Simulation summary

Crystal	Symmetry	Case	Method	Remark	Specific surface energy [J m⁻²]
hexagonal BiAgBa	#187	(11-20)-oriented surface, thickness t = 7.3 Å	PBEsol	-	0.7
monoclinic AuBaO$_{2}$	#12	(110)-oriented surface, thickness t = 20.6 Å	MS1	doubtful: it includes the strain energy of another functional's geometry	1.0
orthorhombic TlK$_{2}$Br$_{3}$	#71	(001)-oriented surface, thickness t = 13.9 Å	MACE-MPA-0 (machine-learned potential)	-	0.2
monoclinic Ba$_{4}$SiCl$_{4}$	#12	(110)-oriented surface, thickness t = 13.2 Å	MS1	doubtful: it includes the strain energy of another functional's geometry	0.4
tetragonal Pt$_{2}$TaMg	#123	(110)-oriented surface, thickness t = 12.1 Å	PBEsol	-	2.2
rhombohedral Mo$_{6}$V	#166	(0001)-oriented surface, thickness t = 12.6 Å	SevenNet-l3i5 (machine-learned potential)	-	3.4
monoclinic VZrS$_{4}$	#7	(010)-oriented surface, thickness t = 18.1 Å	BLYP	doubtful: it includes the strain energy of another functional's geometry	0.4
double perovskite NbScSr$_{2}$O$_{6}$	#14	(010)-oriented surface, thickness t = 8.5 Å	r²SCAN+rVV10	doubtful: it includes the strain energy of another functional's geometry	1.5
TaAs2	I4/mmm	(110) surface, 9.6 Å film	r²SCAN	-	0.6
tetragonal AuPt$_{2}$La$_{2}$	#127	(100)-oriented surface, thickness t = 11.5 Å	vdW-DF2	doubtful: it includes the strain energy of another functional's geometry	0.9
MgC2	P42/mnm	(110) surface, 5.5 Å film	PET-MAD-S 1.6 (machine-learned potential)	-	0.8
CaNbIr2Al	I-4m2	(100) surface, 8.3 Å film	r²SCAN+rVV10	doubtful: it includes the strain energy of another functional's geometry	1.9
monoclinic ZnY$_{6}$Se$_{5}$	#12	(010)-oriented surface, thickness t = 12.1 Å	PET-MAD-S 1.6 (machine-learned potential)	-	0.9
orthorhombic Bi$_{2}$MgSr$_{2}$	#36	(110)-oriented surface, thickness t = 9.4 Å	optB88-vdW	doubtful: it includes the strain energy of another functional's geometry	0.9
orthorhombic AlTi$_{2}$HfN	#63	(110)-oriented surface, thickness t = 8.9 Å	SevenNet-l3i5 (machine-learned potential)	-	1.5
NiAs-type SnIr	-	(110)-oriented surface, thickness t = 10.4 Å	PBEsol+SOC	doubtful: it includes the strain energy of another functional's geometry	1.3
orthorhombic MoV$_{3}$	#63	(001)-oriented surface, thickness t = 6.4 Å	r²SCAN	-	2.8
tetragonal Pd$_{2}$HfSi$_{2}$	#139	(100)-oriented surface, thickness t = 7.8 Å	vdW-DF3-opt1	doubtful: it includes the strain energy of another functional's geometry	2.0
tetragonal RuWV$_{4}$	#123	(101)-oriented surface, thickness t = 11.3 Å	r²SCAN	-	3.2
monoclinic Pt$_{3}$Ge$_{2}$Si$_{2}$	#12	(001)-oriented surface, thickness t = 10.0 Å	r²SCAN+SOC	doubtful: it includes the strain energy of another functional's geometry	1.2
monoclinic CdMgSSe	#8	(010)-oriented surface, thickness t = 6.3 Å	PBEsol	-	0.5
orthorhombic ordered AlP$_{0.5}$As$_{0.5}$	#29	(100)-oriented surface, thickness t = 13.6 Å	sX-LDA	doubtful: it includes the strain energy of another functional's geometry	0.8
trigonal MnSrCs$_{2}$Br$_{6}$	#164	(10-10)-oriented surface, thickness t = 13.3 Å	SOGGA	doubtful: it includes the strain energy of another functional's geometry	0.1
tetragonal Ga$_{2}$NbTa$_{2}$	#127	(100)-oriented surface, thickness t = 3.4 Å	LDA	doubtful: it includes the strain energy of another functional's geometry	2.8